With LAK on r²SCAN geometries, we obtain for an O atom (neighbours Ga at 1.85 Å (which has 4 O), Ga at 1.85 Å (3 O), In at 2.14 Å (5 O); 2.66 Å from the defect) at an O vacancy (charge +1; the missing O was bonded to 1 In, 1 Ga and 1 Zn; nearest metals Zn at 1.9 Å, Ga at 2.0 Å, In at 2.6 Å, Ga at 2.6 Å and In at 2.9 Å) in amorphous InGaZnO4 (remark: not checked against measurements; a learned potential made the glass; it may ionize in a larger cell; this form is never the stable one in HSE06) an isotropic ¹⁷O hyperfine coupling of -55.5 MHz, a principal ¹⁷O hyperfine value (smallest in size) of -45.5 MHz, a principal ¹⁷O hyperfine value (middle in size) of -45.9 MHz and a principal ¹⁷O hyperfine value (largest in size) of -75.2 MHz.